{"formula": "monoclinic HfO2", "sg": "P21/c, No. 14", "case": "Ta–N defect pair (Ta(Hf)–N(i)), net charge 0, at the O lattice position having 3 Hf atoms 2.04 to 2.14 Å away", "xc": "r²SCAN", "remark": "such values missed their lab check", "initial-state O 1s core-level binding energy shift relative to the pristine crystal for an atom 1.0 Å from the defect center [eV]": 1.54, "initial-state O 1s core-level binding energy shift relative to the pristine crystal for an atom 2.2 Å from the defect center [eV]": -0.07, "initial-state O 1s core-level binding energy shift relative to the pristine crystal for an atom 2.3 Å from the defect center [eV]": 0.35, "initial-state O 1s core-level binding energy shift relative to the pristine crystal for an atom 2.6 Å from the defect center [eV]": 0.19, "initial-state O 1s core-level binding energy shift relative to the pristine crystal for an atom 2.7 Å from the defect center [eV]": 0.19, "initial-state O 1s core-level binding energy shift relative to the pristine crystal for an atom 2.9 Å from the defect center [eV]": 0.21}
{"formula": "ordered Hf0.5Zr0.5O2", "sg": "Pc, No. 7", "case": "Sc–vacancy defect pair (Sc(Hf)–V(O)), polar orthorhombic polymorph, (001) planes occupied alternately by hafnium and zirconium, defect of net charge +1 at the oxygen position 2.04 to 2.13 Å from 2 Hf and 2.17 Å from 1 Zr", "xc": "r²SCAN", "remark": "such values missed their lab check", "initial-state O 1s core-level binding energy shift relative to the pristine crystal for an atom 2.0 Å from the defect center [eV]": 0.25, "initial-state O 1s core-level binding energy shift relative to the pristine crystal for an atom 2.2 Å from the defect center [eV]": 0.06, "initial-state O 1s core-level binding energy shift relative to the pristine crystal for an atom 2.3 Å from the defect center [eV]": -0.03, "initial-state O 1s core-level binding energy shift relative to the pristine crystal for an atom 2.6 Å from the defect center [eV]": -0.04, "initial-state O 1s core-level binding energy shift relative to the pristine crystal for an atom 2.7 Å from the defect center [eV]": 0.37, "initial-state O 1s core-level binding energy shift relative to the pristine crystal for an atom 2.8 Å from the defect center [eV]": -0.06}
{"formula": "cubic Y2O3", "sg": "Ia-3", "case": "Hf on Y's site next to Si on Y's site, charge -2, on the Y site with 6 O at 2.25 to 2.33 Å and the Y site with 6 O at 2.28 Å", "xc": "r²SCAN", "remark": "such values missed their lab check", "initial-state O 1s core-level binding energy shift relative to the pristine crystal for an atom 3.3 Å from the defect center [eV]": -0.21, "initial-state O 1s core-level binding energy shift relative to the pristine crystal for an atom 3.4 Å from the defect center [eV]": -1.26, "initial-state O 1s core-level binding energy shift relative to the pristine crystal for an atom 4.4 Å from the defect center [eV]": -0.38, "initial-state O 1s core-level binding energy shift relative to the pristine crystal for an atom 4.5 Å from the defect center [eV]": -0.22, "initial-state O 1s core-level binding energy shift relative to the pristine crystal for an atom 4.8 Å from the defect center [eV]": -0.65, "initial-state O 1s core-level binding energy shift relative to the pristine crystal for an atom 5.1 Å from the defect center [eV]": -0.68}
{"formula": "bixbyite In2O3", "case": "Zr–O defect pair (Zr(In)–O(i)), net charge -1, at the In lattice position having 6 O atoms 2.13 to 2.23 Å away", "xc": "r²SCAN", "remark": "such values missed their lab check", "initial-state O 1s core-level binding energy shift relative to the pristine crystal for an atom 3.2 Å from the defect center [eV]": -0.53, "initial-state O 1s core-level binding energy shift relative to the pristine crystal for an atom 3.3 Å from the defect center [eV]": -0.45, "initial-state O 1s core-level binding-energy shift relative to the perfect crystal (single atom 3.4 Å from the defect center, lower value of the 2 inequivalent sites at that distance) [eV]": -0.88, "initial-state chemical shift of the oxygen 1s binding energy, referenced to the perfect lattice, for the atom with the higher value of 2 distinct kinds lying 3.4 Å from the centre of the defect [eV]": -0.56, "initial-state O 1s core-level binding energy shift relative to the pristine crystal for an atom 3.6 Å from the defect center [eV]": -0.25}
{"formula": "alpha-Al2O3", "sg": "R-3c", "case": "Hf on Al's site next to Si on Al's site, charge 0", "xc": "r²SCAN", "remark": "such values missed their lab check", "initial-state O 1s BE shift vs. the perfect crystal (avg. of 3 atoms, 1.9 Å from defect center) [eV]": -0.77, "initial-state O 1s BE shift vs. the perfect crystal (avg. of 3 atoms, 2.5 Å from defect center) [eV]": 0.87, "initial-state O 1s BE shift vs. the perfect crystal (avg. of 3 atoms, 3.1 Å from defect center) [eV]": -0.33}
{"formula": "rutile GeO2", "sg": "P42/mnm, No. 136", "case": "Al–Sb defect pair (Al(Ge)–Sb(Ge)), charge state 0", "xc": "r²SCAN", "remark": "such values missed their lab check", "initial-state O 1s BE shift vs. the perfect crystal (avg. of 2 atoms, 1.2 Å from defect center) [eV]": -0.13, "initial-state O 1s BE shift vs. the perfect crystal (avg. of 2 atoms, 2.4 Å from defect center) [eV]": -0.54, "initial-state O 1s BE shift vs. the perfect crystal (avg. of 2 atoms, 2.5 Å from defect center) [eV]": 0.43, "initial-state O 1s BE shift vs. the perfect crystal (avg. of 2 atoms, 3.1 Å from defect center) [eV]": -0.66, "initial-state O 1s BE shift vs. the perfect crystal (avg. of 2 atoms, 3.2 Å from defect center) [eV]": 0.41, "initial-state O 1s BE shift vs. the perfect crystal (avg. of 2 atoms, 3.7 Å from defect center) [eV]": 0.07}
{"formula": "zircon-type HfSiO4", "case": "F–vacancy defect pair (F(O)–V(Si)), charge state -3", "xc": "r²SCAN", "remark": "such values missed their lab check", "initial-state O 1s BE shift vs. the perfect crystal (avg. of 2 atoms, 3.6 Å from defect center) [eV]": -0.67, "initial-state O 1s core-level binding energy shift relative to the pristine crystal for an atom 4.2 Å from the defect center [eV]": -0.90, "initial-state O 1s core-level binding energy shift relative to the pristine crystal for an atom 4.6 Å from the defect center [eV]": -1.29}
{"formula": "monoclinic ZrO2", "sg": "P21/c, No. 14", "case": "C–Sr defect pair (C(O)–Sr(Zr)), net charge +2, at the O lattice position having 3 Zr atoms 2.05 to 2.16 Å away", "xc": "r²SCAN", "remark": "such values missed their lab check", "initial-state O 1s core-level binding energy shift relative to the pristine crystal for an atom 1.7 Å from the defect center [eV]": 2.66, "initial-state O 1s core-level binding energy shift relative to the pristine crystal for an atom 2.3 Å from the defect center [eV]": 0.02, "initial-state O 1s core-level binding energy shift relative to the pristine crystal for an atom 2.4 Å from the defect center [eV]": 0.02, "initial-state O 1s core-level binding energy shift relative to the pristine crystal for an atom 2.7 Å from the defect center [eV]": -0.10, "initial-state O 1s core-level binding energy shift relative to the pristine crystal for an atom 2.9 Å from the defect center [eV]": 0.19, "initial-state O 1s core-level binding energy shift relative to the pristine crystal for an atom 3.0 Å from the defect center [eV]": 0.61}
{"formula": "cuprite (Cu2O)", "case": "Na–Zn defect pair (Na(Cu)–Zn(Cu)), charge state -1", "xc": "r²SCAN", "remark": "such values missed their lab check", "initial-state O 1s BE shift vs. the perfect crystal (avg. of 2 atoms, 1.7 Å from defect center) [eV]": -0.77, "initial-state O 1s core-level binding energy shift relative to the pristine crystal for an atom 3.0 Å from the defect center [eV]": -1.36, "initial-state O 1s core-level binding energy shift relative to the pristine crystal for an atom 3.1 Å from the defect center [eV]": -1.32, "initial-state O 1s core-level binding energy shift relative to the pristine crystal for an atom 4.3 Å from the defect center [eV]": -0.57, "initial-state O 1s core-level binding energy shift relative to the pristine crystal for an atom 4.4 Å from the defect center [eV]": -0.65}